Relaxed structures from a DFT study of Sc on Cd's site at the I2 stacking fault on (0001) in CdSe (P63mc)

They can include metastable forms, forms that only their symmetry keeps from distorting, and reference structures, such as a clean host or a free molecule. Many lattices were held, and may come from another functional. Learned potentials proposed many of the starting structures, and made any amorphous part.

A periodic cell with the fault and a point defect at one site (95 Cd, 1 Sc and 96 Se atoms, charge +1), relaxed in r2SCAN:
192
Lattice="13.0401 -7.5287 0 0 15.0574 0 -2.1733 -1.2548 28.355" pbc="T T T"
Cd 6.521 -3.763 -0.001
Cd 10.867 -3.763 0
Cd 4.346 0.001 0.004
Cd 8.695 0.001 0
Cd 2.173 3.764 0.004
Cd 6.521 3.766 0.006
Cd 10.869 3.764 0.003
Cd 0.001 7.53 -0.001
Cd 4.348 7.531 0
Cd 8.694 7.531 0.003
Cd 2.174 11.294 0
Se 6.52 -3.765 2.665
Se 10.865 -3.763 2.666
Se 0.001 0.002 2.663
Se 4.346 0.001 2.669
Se 8.692 0.002 2.665
Se 2.173 3.764 2.669
Se 6.519 3.765 2.671
Se 10.868 3.765 2.667
Se -0.001 7.53 2.665
Se 4.347 7.528 2.665
Se 8.694 7.53 2.667
Se 2.173 11.292 2.666
Cd 10.869 -6.273 3.536
Cd 4.347 -2.51 3.535
Cd 8.692 -2.507 3.537
Cd 2.172 1.255 3.541
Cd 6.52 1.254 3.54
Cd 10.865 1.255 3.538
Cd -0.001 5.02 3.535
Cd 4.346 5.02 3.54
Cd 8.694 5.02 3.537
Cd 2.174 8.782 3.537
Cd 6.519 8.783 3.537
Cd 0.001 12.551 3.536
Se 10.87 -6.276 6.207
Se 4.345 -2.511 6.206
Se 8.69 -2.506 6.207
Se 2.172 1.254 6.213
Se 6.518 1.253 6.212
Se 10.86 1.253 6.208
Se -0.002 5.018 6.206
Se 4.345 5.018 6.212
Se 8.692 5.018 6.208
Se 2.174 8.778 6.207
Se 6.515 8.779 6.208
Se 0 12.552 6.207
Cd 6.519 -3.768 7.069
Cd 10.862 -3.765 7.068
Cd 0.001 0 7.086
Cd 4.345 -0.003 7.073
Cd 8.689 0 7.085
Cd 2.17 3.764 7.072
Cd 6.519 3.764 7.073
Cd 10.868 3.764 7.068
Cd -0.004 7.529 7.069
Cd 4.345 7.525 7.085
Cd 8.694 7.53 7.068
Cd 2.17 11.289 7.068
Se 6.518 -3.775 9.743
Se 10.858 -3.761 9.742
Se 10.873 3.768 9.742
Se -0.01 7.531 9.743
Se 8.699 7.531 9.742
Se 2.173 11.283 9.742
Se 0.004 0.002 9.765
Se 4.345 -0.012 9.755
Se 8.684 0.003 9.765
Se 2.163 3.767 9.755
Se 6.527 3.768 9.755
Se 4.345 7.519 9.764
Cd 10.865 -6.265 10.615
Cd 4.345 -2.531 10.609
Cd 8.683 -2.516 10.615
Cd 2.178 1.257 10.59
Cd 6.511 1.258 10.59
Cd 10.864 1.264 10.616
Cd -0.019 5.028 10.609
Cd 4.345 5.009 10.59
Cd 8.709 5.028 10.608
Cd 2.163 8.776 10.615
Cd 6.527 8.776 10.616
Cd 0.008 12.541 10.615
Se 10.875 -6.274 13.285
Se 4.346 -2.515 13.28
Se 8.687 -2.504 13.285
Se 2.229 1.285 13.319
Se 6.462 1.287 13.32
Se 10.857 1.255 13.286
Se -0.003 5.019 13.28
Se 4.347 4.953 13.319
Se 8.696 5.019 13.28
Se 2.176 8.773 13.285
Se 6.517 8.773 13.286
Se 0.005 12.554 13.285
Cd 8.694 -5.02 14.17
Cd 2.178 -1.293 14.192
Cd 6.514 -1.292 14.192
Cd 10.861 -1.253 14.177
Cd -0.029 2.53 14.191
Sc 4.345 2.508 14.183
Cd 8.721 2.531 14.193
Cd 2.139 6.286 14.192
Cd 6.554 6.286 14.193
Cd 10.871 6.275 14.178
Cd 0 10.037 14.17
Cd 4.347 10.03 14.178
Se 8.695 -5.019 16.829
Se 2.165 -1.25 16.841
Se 10.876 -1.259 16.833
Se 6.53 -1.249 16.841
Se 0 2.499 16.84
Se 4.348 2.51 16.772
Se 8.694 2.499 16.841
Se 2.184 6.279 16.84
Se 6.512 6.279 16.841
Se 10.859 6.269 16.834
Se 0.001 10.039 16.829
Se 4.348 10.048 16.834
Cd 6.526 -3.768 17.733
Cd 10.862 -3.765 17.732
Cd -0.018 -0.011 17.744
Cd 4.347 -0.039 17.738
Cd 8.713 -0.011 17.745
Cd 2.139 3.783 17.738
Cd 6.554 3.784 17.739
Cd 10.874 3.762 17.733
Cd 0.001 7.535 17.733
Cd 8.696 7.534 17.734
Cd 4.348 7.55 17.745
Cd 2.171 11.288 17.734
Se 6.522 -3.763 20.386
Se 10.869 -3.764 20.386
Se 0 0 20.393
Se 4.349 0.009 20.38
Se 8.697 0 20.394
Se 2.182 3.761 20.38
Se 6.514 3.761 20.381
Se 10.868 3.765 20.387
Se 0.002 7.53 20.386
Se 4.349 7.532 20.394
Se 8.694 7.529 20.387
Se 2.175 11.295 20.387
Cd 8.695 -5.018 21.278
Cd 2.175 -1.255 21.275
Cd 6.522 -1.255 21.276
Cd 10.872 -1.256 21.281
Cd 0.001 2.511 21.275
Cd 4.348 2.51 21.293
Cd 8.696 2.511 21.277
Cd 2.174 6.276 21.276
Cd 6.523 6.275 21.277
Cd 10.865 6.273 21.281
Cd 0.001 10.039 21.279
Cd 4.349 10.044 21.282
Se 8.694 -5.018 23.934
Se 2.176 -1.253 23.931
Se 6.518 -1.253 23.931
Se 10.868 -1.254 23.936
Se 0.003 2.512 23.931
Se 4.347 2.511 23.942
Se 8.692 2.512 23.932
Se 2.174 6.272 23.931
Se 6.521 6.272 23.932
Se 10.868 6.275 23.936
Se 0.001 10.039 23.935
Se 4.348 10.04 23.936
Cd 6.521 -3.762 24.818
Cd 10.868 -3.764 24.818
Cd 0.002 0.002 24.816
Cd 4.347 -0.001 24.824
Cd 8.693 0.001 24.815
Cd 2.171 3.766 24.824
Cd 6.523 3.766 24.825
Cd 10.867 3.765 24.818
Cd 0.002 7.53 24.818
Cd 4.347 7.529 24.815
Cd 8.693 7.53 24.818
Cd 2.174 11.295 24.818
Se 6.521 -3.763 27.478
Se 10.868 -3.764 27.479
Se 0.002 0.002 27.476
Se 4.347 0.002 27.482
Se 8.694 0.001 27.475
Se 2.174 3.765 27.482
Se 6.521 3.765 27.484
Se 10.867 3.765 27.478
Se 0.001 7.53 27.478
Se 4.348 7.53 27.476
Se 8.693 7.53 27.478
Se 2.174 11.296 27.479
Cd -2.172 -1.253 28.352

A periodic cell with the fault and a point defect at one site (95 Cd, 1 Sc and 96 Se atoms, charge +1), relaxed in r2SCAN:
192
Lattice="13.0401 -7.5287 0 0 15.0574 0 -2.1733 -1.2548 28.355" pbc="T T T"
Cd 4.346 0 -0.001
Cd 2.173 3.764 -0.002
Se 6.516 -3.765 2.662
Se 10.867 -3.766 2.667
Se -0.002 -0.001 2.669
Se 4.345 -0.001 2.671
Se 8.69 0.001 2.661
Se 2.172 3.764 2.67
Se 6.516 3.762 2.668
Se 10.867 3.764 2.662
Se -0.003 7.526 2.662
Se 4.346 7.525 2.662
Se 8.693 7.529 2.662
Se 2.172 11.294 2.667
Cd 10.864 -6.275 3.535
Cd 4.346 -2.511 3.535
Cd 8.691 -2.51 3.524
Cd 2.171 1.254 3.529
Cd 6.519 1.253 3.535
Cd 10.865 1.254 3.527
Cd -0.002 5.019 3.535
Cd 4.345 5.019 3.536
Cd 8.692 5.019 3.524
Cd 2.171 8.781 3.524
Cd 6.518 8.782 3.527
Cd -0.003 12.547 3.534
Se 10.862 -6.276 6.214
Se 4.347 -2.513 6.214
Se 8.692 -2.512 6.198
Se 2.171 1.253 6.214
Se 6.52 1.252 6.214
Se 10.864 1.253 6.201
Se -0.002 5.02 6.214
Se 4.344 5.02 6.215
Se 8.69 5.017 6.197
Se 2.171 8.783 6.198
Se 6.518 8.781 6.201
Se -0.005 12.545 6.213
Cd -0.009 -0.005 7.049
Cd 4.352 -0.006 7.047
Cd 6.526 -3.77 7.074
Cd 10.86 -3.762 7.07
Cd 8.698 -0.007 7.074
Cd 2.171 3.77 7.05
Cd 6.522 3.766 7.072
Cd 10.857 3.759 7.072
Cd -0.002 7.535 7.074
Cd 4.343 7.536 7.074
Cd 8.684 7.522 7.072
Cd 2.171 11.286 7.07
Se 6.52 -3.759 9.745
Se 10.866 -3.763 9.743
Se 8.688 -0.003 9.745
Se 6.522 3.765 9.744
Se 10.867 3.77 9.744
Se 0.005 7.525 9.745
Se 4.342 7.525 9.745
Se 8.699 7.525 9.744
Se 2.173 11.291 9.742
Se 0.046 0.026 9.775
Se 4.303 0.025 9.775
Se 2.173 3.713 9.777
Cd 10.832 -6.253 10.647
Cd 4.346 -2.551 10.65
Cd 8.692 -2.509 10.64
Sc 2.175 1.255 10.602
Cd 10.867 1.255 10.629
Cd 4.383 5.039 10.65
Cd 8.696 5.02 10.641
Cd 2.174 8.781 10.64
Cd 6.521 8.783 10.629
Cd 0 12.507 10.649
Cd 6.555 1.275 10.651
Cd -0.036 5.04 10.653
Se 2.178 1.254 13.197
Se 10.869 -6.285 13.295
Se 4.36 -2.505 13.298
Se 8.706 -2.515 13.295
Se 6.524 1.244 13.299
Se 10.87 1.255 13.287
Se 0.012 5.026 13.3
Se 4.339 5.028 13.298
Se 8.685 5.013 13.297
Se 2.176 8.796 13.296
Se 6.523 8.784 13.287
Se -0.01 12.554 13.297
Cd 8.693 -5.022 14.19
Cd 2.176 -1.287 14.178
Cd 6.542 -1.265 14.199
Cd 10.869 -1.249 14.19
Cd -0.021 2.522 14.176
Cd 4.377 2.528 14.181
Cd 8.702 2.506 14.19
Cd 2.176 6.298 14.199
Cd 6.522 6.281 14.19
Cd 10.849 6.264 14.198
Cd -0.003 10.037 14.19
Cd 4.355 10.036 14.19
Se 8.7 -5.024 16.841
Se 6.529 -1.258 16.848
Se 10.876 -1.255 16.842
Se 2.176 -1.239 16.82
Se 0.016 2.503 16.819
Se 4.337 2.504 16.823
Se 8.692 2.505 16.842
Se 2.176 6.282 16.848
Se 6.516 6.275 16.842
Se 10.863 6.272 16.847
Se 0 10.046 16.842
Se 4.352 10.045 16.841
Cd 6.53 -3.768 17.738
Cd 10.877 -3.768 17.721
Cd -0.004 -0.002 17.73
Cd 4.356 -0.004 17.73
Cd 8.703 -0.003 17.739
Cd 2.175 3.774 17.731
Cd 6.516 3.762 17.723
Cd 10.862 3.762 17.739
Cd 0.002 7.538 17.738
Cd 4.349 7.538 17.739
Cd 8.689 7.525 17.739
Cd 2.176 11.303 17.722
Se 6.524 -3.764 20.393
Se 10.873 -3.766 20.379
Se 0.003 0.001 20.384
Se 4.348 0.001 20.384
Se 8.697 0 20.394
Se 2.175 3.765 20.385
Se 6.519 3.763 20.38
Se 10.867 3.765 20.394
Se 0.002 7.532 20.393
Se 4.349 7.532 20.394
Se 8.694 7.528 20.394
Se 2.175 11.299 20.38
Cd 8.699 -5.018 21.273
Cd 2.175 -1.253 21.274
Cd 6.522 -1.254 21.274
Cd 10.871 -1.258 21.272
Cd 0.003 2.51 21.274
Cd 4.348 2.51 21.273
Cd 8.692 2.511 21.274
Cd 2.175 6.275 21.274
Cd 6.521 6.271 21.274
Cd 10.869 6.275 21.274
Cd 0.004 10.042 21.273
Cd 4.346 10.043 21.273
Se 8.695 -5.019 23.933
Se 2.173 -1.254 23.934
Se 6.519 -1.255 23.934
Se 10.868 -1.256 23.933
Se 0.001 2.508 23.934
Se 4.347 2.51 23.932
Se 8.693 2.511 23.934
Se 2.173 6.273 23.934
Se 6.521 6.273 23.934
Se 10.869 6.275 23.934
Se 0.001 10.039 23.934
Se 4.346 10.04 23.934
Cd 6.521 -3.765 24.812
Cd 10.868 -3.765 24.813
Cd 0.001 0 24.816
Cd 4.346 0.001 24.813
Cd 8.694 -0.001 24.809
Cd 2.174 3.763 24.813
Cd 6.519 3.764 24.815
Cd 10.867 3.765 24.811
Cd 0 7.529 24.812
Cd 4.347 7.53 24.809
Cd 8.694 7.529 24.811
Cd 2.173 11.294 24.814
Se 6.521 -3.766 27.477
Se 10.867 -3.766 27.478
Se -0.001 0 27.482
Se 4.344 0 27.478
Se 8.693 0 27.474
Se 2.172 3.763 27.478
Se 6.518 3.763 27.48
Se 10.866 3.765 27.477
Se -0.001 7.53 27.478
Se 4.346 7.529 27.475
Se 8.694 7.528 27.476
Se 2.172 11.294 27.479
Cd 6.519 -1.255 28.346
Cd 10.866 -1.256 28.347
Cd 8.694 2.509 28.346
Cd 2.173 6.273 28.346
Cd 6.52 6.275 28.347
Cd 4.345 10.038 28.347
Cd 8.694 -5.02 28.351
Cd 4.344 2.509 28.352
Cd 10.865 6.273 28.352
Cd -0.001 10.039 28.351

A periodic cell with the fault and a point defect at one site (95 Cd, 1 Sc and 96 Se atoms, charge +1), relaxed in r2SCAN:
192
Lattice="13.0401 -7.5287 0 0 15.0574 0 -2.1733 -1.2548 28.355" pbc="T T T"
Cd 6.521 -3.764 0.007
Cd 10.869 -3.765 0.008
Cd -0.001 -0.001 0.016
Cd 4.35 -0.002 0.016
Cd 8.695 0 0.007
Cd 2.175 3.767 0.015
Cd 6.521 3.764 0.007
Cd 10.868 3.764 0.007
Cd 0.001 7.529 0.007
Cd 4.348 7.529 0.008
Cd 8.694 7.529 0.007
Cd 2.175 11.294 0.007
Se 6.519 -3.764 2.667
Se 10.867 -3.766 2.668
Se 0 -0.001 2.675
Se 4.346 0 2.674
Se 8.693 0 2.668
Se 2.173 3.763 2.673
Se 6.521 3.764 2.667
Se 10.868 3.764 2.667
Se 0 7.527 2.667
Se 4.347 7.528 2.668
Se 8.694 7.529 2.667
Se 2.173 11.293 2.667
Cd 10.866 -6.274 3.55
Cd 4.346 -2.512 3.547
Cd 8.693 -2.511 3.545
Cd 6.521 1.255 3.547
Cd 10.867 1.254 3.545
Cd -0.001 5.019 3.547
Cd 4.348 5.019 3.547
Cd 8.694 5.019 3.545
Cd 2.173 8.783 3.545
Cd 6.52 8.783 3.544
Cd 0 12.546 3.549
Cd 2.173 1.254 3.553
Se 10.865 -6.275 6.215
Se 4.343 -2.51 6.212
Se 8.691 -2.513 6.21
Se 2.171 1.253 6.217
Se 6.517 1.255 6.212
Se 10.867 1.254 6.21
Se -0.002 5.016 6.212
Se 4.346 5.016 6.212
Se 8.693 5.019 6.21
Se 2.17 8.783 6.21
Se 6.52 8.783 6.209
Se -0.002 12.547 6.214
Cd 6.516 -3.765 7.083
Cd 10.865 -3.766 7.085
Cd -0.002 -0.002 7.088
Cd 4.346 -0.002 7.085
Cd 8.692 -0.002 7.075
Cd 2.171 3.764 7.085
Cd 6.521 3.765 7.084
Cd 10.865 3.763 7.084
Cd -0.002 7.525 7.083
Cd 4.345 7.528 7.075
Cd 8.691 7.527 7.084
Cd 2.171 11.291 7.085
Se 8.693 -0.001 9.744
Se 4.346 7.528 9.744
Se 6.512 -3.761 9.753
Se 10.864 -3.765 9.756
Se -0.002 -0.001 9.76
Se 4.347 0 9.756
Se 2.173 3.764 9.756
Se 6.526 3.768 9.754
Se 10.865 3.762 9.755
Se -0.001 7.519 9.754
Se 8.691 7.528 9.755
Se 2.172 11.291 9.756
Cd 10.863 -6.274 10.615
Cd 4.34 -2.508 10.625
Cd 8.688 -2.508 10.611
Cd 10.866 1.249 10.611
Cd 2.173 1.255 10.615
Cd 6.523 1.256 10.61
Cd -0.001 5.012 10.626
Cd 4.35 5.021 10.611
Cd 8.697 5.021 10.625
Cd 2.172 8.777 10.611
Cd 6.514 8.785 10.611
Cd -0.002 12.544 10.615
Se 10.858 -6.268 13.296
Se 4.34 -2.506 13.304
Se 8.685 -2.505 13.283
Se 10.867 1.245 13.283
Se 2.183 1.257 13.295
Se 6.528 1.26 13.282
Se 0 5.01 13.304
Se 4.354 5.023 13.283
Se 8.701 5.023 13.304
Se 2.173 8.774 13.283
Se 6.512 8.787 13.283
Se -0.001 12.538 13.296
Cd 2.167 -1.254 14.134
Cd 0.002 2.501 14.134
Cd 10.873 6.279 14.133
Cd 8.676 -5.009 14.152
Cd 10.859 -1.261 14.158
Cd 6.519 -1.244 14.158
Cd 4.364 2.519 14.15
Cd 8.703 2.505 14.158
Cd 2.181 6.268 14.158
Cd 6.521 6.283 14.158
Cd 0 10.018 14.152
Cd 4.338 10.033 14.158
Se 8.692 -5.015 16.822
Se 6.512 -1.252 16.828
Se 10.872 -1.262 16.828
Se 4.353 2.514 16.821
Se 8.701 2.517 16.828
Se 2.172 6.266 16.828
Se 6.531 6.277 16.828
Se 0.002 10.035 16.822
Se 4.342 10.046 16.828
Se 2.118 -1.221 16.863
Se 0.003 2.445 16.862
Se 10.924 6.307 16.861
Cd 6.516 -3.761 17.724
Cd 10.837 -3.75 17.735
Sc 0.001 0.001 17.734
Cd 4.378 0.026 17.737
Cd 8.694 0 17.717
Cd 10.873 3.729 17.735
Cd 2.21 3.78 17.737
Cd 6.528 3.769 17.724
Cd 0.001 7.525 17.724
Cd 4.348 7.53 17.717
Cd 8.667 7.553 17.735
Cd 2.17 11.259 17.738
Se 0 0 20.32
Se 6.52 -3.762 20.381
Se 10.865 -3.766 20.386
Se 4.349 0.006 20.387
Se 8.695 0.001 20.376
Se 2.179 3.762 20.387
Se 6.525 3.767 20.381
Se 10.873 3.763 20.385
Se 0.002 7.527 20.381
Se 4.348 7.529 20.376
Se 8.696 7.535 20.386
Se 2.171 11.292 20.388
Cd 8.685 -5.012 21.285
Cd 2.205 -1.269 21.286
Cd 6.529 -1.256 21.277
Cd 10.867 -1.247 21.276
Cd 0.001 2.546 21.289
Cd 4.359 2.517 21.286
Cd 8.691 2.505 21.276
Cd 2.177 6.281 21.276
Cd 6.516 6.274 21.276
Cd 10.834 6.255 21.291
Cd 0.002 10.027 21.286
Cd 4.354 10.034 21.276
Se 8.695 -5.018 23.936
Se 2.168 -1.25 23.928
Se 6.521 -1.254 23.931
Se 10.869 -1.256 23.93
Se 0.002 2.502 23.929
Se 4.35 2.511 23.936
Se 8.696 2.51 23.93
Se 2.175 6.273 23.93
Se 6.523 6.275 23.93
Se 10.876 6.278 23.93
Se 0.001 10.038 23.936
Se 4.348 10.039 23.93
Cd 6.52 -3.763 24.824
Cd 10.867 -3.762 24.823
Cd 0.003 0 24.841
Cd 4.35 0.001 24.822
Cd 8.695 0 24.82
Cd 2.178 3.766 24.823
Cd 6.525 3.766 24.823
Cd 10.867 3.761 24.823
Cd 0.002 7.526 24.824
Cd 4.348 7.529 24.821
Cd 8.692 7.53 24.823
Cd 2.176 11.291 24.821
Se 6.522 -3.765 27.479
Se 10.87 -3.765 27.478
Se 0.001 0 27.489
Se 4.346 -0.001 27.478
Se 8.695 0 27.477
Se 2.173 3.763 27.478
Se 6.521 3.764 27.479
Se 10.868 3.767 27.478
Se 0.001 7.529 27.479
Se 4.348 7.529 27.477
Se 8.696 7.528 27.478
Se 2.175 11.295 27.476

A periodic cell with the fault and a point defect at one site (95 Cd, 1 Sc and 96 Se atoms, charge +1), relaxed in r2SCAN:
192
Lattice="13.0401 -7.5287 0 0 15.0574 0 -2.1733 -1.2548 28.355" pbc="T T T"
Cd 6.528 -3.769 0.015
Cd 10.859 -3.757 0.021
Cd 4.374 -0.012 0.012
Cd 8.702 0 0.014
Cd 2.175 3.798 0.014
Cd 6.532 3.771 0.021
Cd 10.865 3.76 0.014
Cd 0 7.535 0.013
Cd 4.352 7.537 0.014
Cd 8.689 7.528 0.015
Cd 13.018 7.515 0.014
Cd 2.175 11.282 0.021
Se 6.521 -3.763 2.668
Se 10.868 -3.763 2.672
Se 0.011 0.006 2.657
Se 4.339 0.006 2.656
Se 8.694 0.001 2.668
Se 2.175 3.755 2.657
Se 6.522 3.765 2.672
Se 10.869 3.766 2.668
Se 0.002 7.528 2.667
Se 4.348 7.528 2.668
Se 8.696 7.53 2.668
Se 2.175 11.292 2.672
Cd 10.869 -6.273 3.555
Cd 4.348 -2.509 3.555
Cd 8.693 -2.508 3.56
Cd 2.176 1.255 3.574
Cd 6.521 1.255 3.556
Cd 10.868 1.255 3.558
Cd 0.002 5.02 3.556
Cd 4.348 5.02 3.555
Cd 8.697 5.021 3.561
Cd 2.175 8.781 3.56
Cd 6.522 8.784 3.559
Cd 0.002 12.548 3.556
Se 10.87 -6.276 6.211
Se 4.347 -2.507 6.21
Se 8.694 -2.51 6.216
Se 2.174 1.255 6.222
Se 6.518 1.253 6.211
Se 10.867 1.254 6.214
Se 0.002 5.017 6.211
Se 4.344 5.017 6.211
Se 8.693 5.019 6.216
Se 2.173 8.783 6.216
Se 6.52 8.783 6.215
Se 0 12.551 6.211
Cd 6.519 -3.764 7.098
Cd 10.868 -3.766 7.097
Cd -0.002 -0.001 7.106
Cd 4.349 -0.002 7.105
Cd 8.693 0 7.097
Cd 2.173 3.767 7.105
Cd 6.519 3.763 7.096
Cd 10.868 3.764 7.097
Cd 0 7.527 7.098
Cd 4.347 7.528 7.097
Cd 8.694 7.529 7.097
Cd 2.173 11.294 7.096
Se 6.518 -3.764 9.757
Se 10.866 -3.765 9.757
Se 0 0 9.765
Se 4.346 0 9.763
Se 8.693 0 9.758
Se 2.174 3.764 9.763
Se 6.52 3.764 9.756
Se 10.868 3.764 9.758
Se 0 7.526 9.758
Se 4.347 7.528 9.757
Se 8.694 7.529 9.758
Se 2.173 11.293 9.756
Cd 10.866 -6.273 10.636
Cd 4.345 -2.511 10.634
Cd 8.692 -2.51 10.631
Cd 2.173 1.255 10.64
Cd 6.521 1.256 10.634
Cd 10.867 1.254 10.631
Cd -0.002 5.018 10.635
Cd 4.348 5.019 10.634
Cd 8.694 5.019 10.631
Cd 2.173 8.782 10.63
Cd 6.52 8.784 10.631
Cd 0.001 12.546 10.636
Se 10.867 -6.274 13.3
Se 4.346 -2.509 13.297
Se 8.691 -2.511 13.295
Se 2.173 1.255 13.303
Se 6.521 1.257 13.297
Se 10.868 1.254 13.295
Se 0 5.017 13.298
Se 4.349 5.018 13.297
Se 8.695 5.02 13.295
Se 2.172 8.782 13.295
Se 6.52 8.785 13.295
Se 0.001 12.548 13.3
Cd 8.693 -5.019 14.169
Cd 2.174 -1.255 14.172
Cd 6.519 -1.253 14.165
Cd 10.865 -1.257 14.165
Cd 0 2.51 14.173
Cd 4.348 2.51 14.171
Cd 8.696 2.51 14.165
Cd 2.174 6.272 14.165
Cd 6.522 6.276 14.165
Cd 10.867 6.274 14.169
Cd 0 10.038 14.169
Cd 4.345 10.037 14.164
Se 8.694 -5.021 16.839
Se 2.172 -1.256 16.842
Se 6.517 -1.253 16.834
Se 10.865 -1.258 16.834
Se -0.001 2.509 16.844
Se 4.345 2.508 16.841
Se 8.695 2.51 16.834
Se 2.173 6.271 16.834
Se 6.521 6.275 16.834
Se 10.866 6.273 16.84
Se -0.001 10.04 16.839
Se 4.343 10.038 16.833
Cd 6.517 -3.764 17.699
Cd 10.865 -3.764 17.71
Cd -0.001 -0.001 17.704
Cd 4.345 -0.001 17.71
Cd 8.692 -0.001 17.702
Cd 2.172 3.764 17.711
Cd 6.521 3.765 17.7
Cd 10.865 3.764 17.71
Cd -0.001 7.527 17.699
Cd 4.346 7.528 17.702
Cd 8.693 7.527 17.709
Cd 2.173 11.292 17.709
Se 6.519 -3.764 20.372
Se 10.866 -3.763 20.389
Se -0.001 -0.002 20.389
Se 4.348 -0.001 20.389
Se 8.694 -0.001 20.375
Se 2.173 3.766 20.389
Se 6.521 3.765 20.373
Se 10.865 3.764 20.389
Se 0 7.529 20.372
Se 4.347 7.528 20.376
Se 8.692 7.527 20.388
Se 2.175 11.293 20.388
Cd 8.686 -5.016 21.244
Cd 2.181 -1.258 21.226
Cd 6.527 -1.259 21.249
Cd 10.868 -1.247 21.248
Cd -0.001 2.514 21.222
Cd 4.353 2.513 21.244
Cd 8.687 2.505 21.248
Cd 2.173 6.282 21.248
Cd 6.514 6.27 21.248
Cd 10.859 6.27 21.23
Cd 0 10.032 21.244
Cd 4.352 10.035 21.248
Se 8.691 -5.017 23.916
Se 6.515 -1.255 23.92
Se 10.873 -1.258 23.919
Se 4.351 2.513 23.916
Se 8.696 2.516 23.92
Se 2.17 6.27 23.92
Se 6.527 6.273 23.92
Se 0.001 10.036 23.916
Se 4.346 10.045 23.92
Se 2.127 -1.228 23.952
Se 0.001 2.456 23.95
Se 10.914 6.302 23.954
Cd 6.518 -3.761 24.817
Cd 10.833 -3.745 24.823
Sc 0.002 0.001 24.791
Cd 4.381 0.023 24.826
Cd 8.694 0 24.808
Cd 10.87 3.725 24.827
Cd 2.209 3.783 24.826
Cd 6.525 3.766 24.818
Cd 0.002 7.526 24.818
Cd 4.348 7.53 24.807
Cd 8.658 7.552 24.829
Cd 2.172 11.252 24.83
Se 0.002 0.002 27.384
Se 6.519 -3.762 27.474
Se 10.864 -3.765 27.475
Se 4.35 0.006 27.476
Se 8.695 0.001 27.467
Se 2.18 3.764 27.477
Se 6.525 3.767 27.474
Se 10.873 3.762 27.477
Se 0.002 7.526 27.474
Se 4.349 7.53 27.467
Se 8.695 7.535 27.478
Se 2.172 11.291 27.479
